Calculations on a C atom (in C4H12NSi; bonded to 2 H, N and C; one of 2 alike) of the adsorbed product of the step O-H* + SiH2(NEt2)2 → O-SiH2(NEt2)* + HNEt2 on low-cristobalite SiO2 (101) facet terminated by single silanols at 4.9/nm² (at a coverage of 0.61/nm²) with PBEsol ΔSCF on r2SCAN+rVV10 geometries (remark: not checked against measurements; the product may have lower forms) yield a core-level C 1s binding-energy shift (relative to C bonded to 2 H, N and C in gaseous SiH2(NEt2)2) of 0.05 eV. Calculations on a C atom (in CH3; bonded to 3 H, and to 3 Ru of the surface) of reacted AlMe2Cl (split into CH3Al (on Ru), CH3 (on Ru) and Cl (on Ru)) on bare Ru(0001) (coverage 0.99 per nm²) with RPBE ΔSCF on r2SCAN+rVV10 geometries (remark: not checked against measurements; other products may be lower) yield a C 1s XPS chemical shift vs. gas-phase Al(CH3)2Cl (its C bonded to 3 H and Al), corrected by adding the work function of the surface without the adsorbate of -0.83 eV. Calculations on a C atom (in C6H16HfN2; bonded to 3 H and N; one of 2 alike) of the adsorbed product of the step O-H* + O-Hf(NEtMe)3* → (O)2Hf(NEtMe)2* + HNEtMe (earlier: Hf(NEtMe)4 binds at O-H and loses NEtMe as HNEtMe) on surface-hydroxylated m-HfO2(001) (7.6 OH_br/nm²) (at a coverage of 0.95/nm²) with r2SCAN ΔSCF on r2SCAN+rVV10 geometries (remark: not checked against measurements; the product may have lower forms) yield a binding-energy offset of the C 1s photoemission line from that of C bonded to one N and 3 H in Hf(NMeEt)4 gas of -0.30 eV, a C 1s initial-state shift vs. C bonded to 3 H and N in TEMAHf vapor of 0.73 eV and a relaxation contribution to the C 1s chemical shift, referenced to C bonded to 3 H and one N in the free Hf(NEtMe)4 molecule of -1.03 eV. Calculations on a C atom (in C7H9Ru; bonded to 2 H and 2 C) of the adsorbed product of the step O-H* + Ru(EtCp)2 → O-Ru(EtCp)* + EtCpH on hydroxylated α-Al2O3(0001) surface with 15.3 bridging OH groups per nm² (at a coverage of 0.73/nm²) with PBEsol ΔSCF on r2SCAN+rVV10 geometries (remark: not checked against measurements; the product may have lower forms) yield a core-level C 1s binding-energy shift (relative to C bonded to 2 H and 2 C in gaseous Ru(EtCp)2) of -1.09 eV. Calculations on a C atom (bonded to H, N and C; one of 2 alike) of intact adsorbed pyridine on clean Si(100)-p(2×2) with buckled dimers (at a coverage of 0.85/nm²) with r2SCAN ΔSCF on r2SCAN+rVV10 geometries (remark: not checked against measurements; less sure, as electrons probably drifted into a level that the hole pulls down) yield a core-level C 1s binding-energy shift (relative to C bonded to H, N and C in gaseous pyridine) of -0.45 eV and a final-state (screening) part of the C 1s shift (relative to C bonded to H, N and C in gaseous pyridine) of -2.69 eV.